DFT results

Task: estimate the r2SCAN+U result for Ni5O4(AsO4)2 (C2).
Answer: maximum on-site magnetic moment 1.68 μB, μ_0M 0.12 T and energy by which FM order is favored over the best competing order -3 meV per magnetic atom

Q: What does DFT-r2SCAN give for InSnPN4 (I-4)?
A: The volume is 13.8 Å^3/atom.

Q: What does DFT-r2SCAN give for CaPt5Sn (R-3m)?
A: The volume is 18.3 Å^3/atom.

Task: estimate the DFT-r2SCAN result for monoclinic Hg4FeSe5 (Cm, #8).
Answer: formation energy from the elements -0.24 eV per atom